Compound  Symmetry  Case  Theory  Remark  Result
Cr$_3$FeMn$_4$F$_{20}$  P-1  -  r2SCAN+U  -  volume 13.0 Å³ per atom
NbCoO$_4$  P2/c  -  r2SCAN+U  -  density 5.96 g/cm³
Ni4Nb2O9  Pbcn  -  r2SCAN+U  -  energy of formation -2.07 eV per atom
TiSbI$_3$Cl$_4$  P6$_3$mc  -  r2SCAN+D4  -  net moment 0.00 μB per atom
PbGeTe$_3$  P2$_1$/c  -  r2SCAN+rVV10  -  volume 33.0 Å³ per atom
FeLi$_3$Se$_2$I$_2$  P-4m2  compare: mixture  BEEF-vdW against the same mixture  -  energy in BEEF-vdW above the mixture of its competing phases 16 meV per atom
Cs2AgIBr2  Pnma  -  an optimally tuned hybrid (PBE-based)  -  tuned share of exact exchange at short range 48.2 %; spread of the Wannier function that it's tuned on 2.76 Å²
Pd$_3$Si$_4$Br$_{22}$  P-1  -  r2SCAN+rVV10  -  net moment 0.00 μB per atom
AgLiRb$_2$Cl$_4$  I-42d  -  r2SCAN  -  volume 26.8 Å³ per atom
Nb$_2$MnO$_6$  R3  -  r2SCAN+U  -  theoretical band gap 2.53 eV
filled skutterudite Ir$_4$BaAs$_{12}$  -  -  r2SCAN  -  volume 19.0 Å³ per atom
BiBaLi  Pnma  -  PBE  -  energy of formation -0.86 eV per atom
LiCuAl2Se4  I-4  -  r2SCANh  -  theoretical band gap 2.98 eV
U2Sb  Pnma  -  r2SCAN  -  largest atomic moment 1.87 μB; magnetisation 0.43 T; size of the spin polarisation at Fermi level 54 %; lead of parallel spins over the best other order 14 meV per magnetic atom
NiTl$_2$Te$_2$  Pbam  -  r2SCAN+rVV10  -  density 8.66 g/cm³; energy above competing phases 22 meV/atom; cohesive energy 3.19 eV/atom; states at Fermi level 0.08 per eV per atom
CoCuF$_6$  P-1  -  r2SCAN+U  -  energy of formation -1.90 eV per atom
CrVBO7  P21  -  PBE  -  theoretical least direct gap 2.37 eV
V$_2$FeSe$_4$  I4$_1$md  -  r2SCAN  -  theoretical least direct gap 0.27 eV
IrBaGe$_3$  I4mm  -  PBE  -  density 8.36 g/cm³; energy above competing phases -46 meV/atom; cohesive energy 4.62 eV/atom; states at Fermi level 0.36 per eV per atom
Ni$_2$MnMg  Fm-3m  transition: Curie  PBE linear response  -  Curie-Weiss temperature by linear response 740 K
hexagonal CuCsCl$_3$  P6$_1$22  -  r2SCAN+rVV10  -  density 3.80 g/cm³; energy above competing phases -16 meV/atom; cohesive energy 3.23 eV/atom
Sc$_3$Tm$_3$S$_8$  R-3m  -  PBE  4f moments left out  net moment 0.00 μB per atom
Fe$_2$Mn$_4$ZnO$_7$  C2/m  element: Fe  r2SCAN  -  range of the isomer shifts of ⁵⁷Fe's sites 0.00 mm/s; quadrupole splitting of ⁵⁷Fe 2.46 mm/s
CrCoO$_4$H$_2$  P-3m1  -  r2SCAN+rVV10  -  largest atomic moment 2.36 μB; magnetisation 0.00 T; lead of parallel spins over the best other order -54 meV per magnetic atom
Rh$_4$Mg$_3$Sm  P4/mmm  -  r2SCAN  4f levels left out  theoretical band gap 0.00 eV
MnO  R-3m  -  r2SCAN+U  -  theoretical least direct gap 2.20 eV
Rb$_2$O$_7$Cl  P2$_1$/m  -  r2SCAN  the magnetic order is undecided  net moment 0.00 μB per atom
VRuO$_4$  Cmmm  double counting: following, kelvin: 600  PBEsol+DMFT at 600 K  -  magnetic ions' share of the states at the poorer edge of the gap by DMFT, taken as 0 if there is no gap or a wide band sets it 0.0 %
SrCrTeO6  C2  -  r2SCAN+U+rVV10  -  energy of formation -2.08 eV per atom
Al$_2$Co  I4/mmm  -  r2SCAN  -  density 4.88 g/cm³; cohesive energy 4.36 eV/atom; states at Fermi level 0.201 per eV per atom
Cr$_3$Li$_2$O$_6$  C2/m  -  r2SCAN  -  volume 9.4 Å³ per atom
CeCoNiAl  P63mc  -  r2SCAN  -  net moment 0.00 μB per atom